DFT results

Q: What does LAK on r²SCAN geometries give for ZnTe (F-43m) with Br on 3.12% of the Te sites (5.6×10²⁰ cm⁻³) (periodic array of neutral dopants, at the undoped r2SCAN+rVV10 lattice, no spin-orbit coupling) (remark: not checked against measurements)?
A: The number of free electrons per dopant is 1.

Task: estimate the r²SCAN result for Zn₂SnO₄ (P₄₁₂₂) with Mo replacing 6.25% of the Zn atoms, i.e. 1.5×10²¹ Mo atoms per cm³ (dopants: neutral and periodic, site neighbors: 6 O, lattice: undoped r2SCAN, SOC: off) (remark: not checked against measurements; one dopant per cell can't show mixed charge states).
Answer: number of free electrons per dopant 1

Task: estimate the TASK on r²SCAN geometries result for hexagonal GaN (P63mc) with Zr substituting for 6.25% of the Ga atoms (2.7×10²¹ cm⁻³) (neutral dopants in a periodic supercell, undoped r2SCAN lattice parameters, without SOC) (remark: not checked against measurements; one dopant per cell can't show mixed charge states; dopant states pin the Fermi level, so the carrier count is an estimate).
Answer: number of free electrons per dopant 0.58

Q: What does LAK on r²SCAN geometries give for R3m-phase InGaZnO₄ doped on the Zn site at La/(La + Zn) = 11.1 at.% (1.4×10²¹ La atoms/cm³) (Ga/Zn layer-ordered crystal, periodic neutral dopants, pristine r2SCAN cell, no SOC) (remark: not checked against measurements)?
A: The number of free electrons per dopant is 1.